DFT results

## AlCrUO6 (P-31c)
r²SCAN+U results
average Bader volume per Al atom: 3.2 Å3
average Bader volume per Cr atom: 7.4 Å3
average Bader volume per U atom: 14.1 Å3
average Bader volume per O atom: 12.1 Å3

## monoclinic CoIr5 (No. 12)
r2SCAN results
N_3d(E_F) of Co in states/(eV·Co atom): 0.84
N_5d(E_F) of Ir in states/(eV·Ir atom): 0.84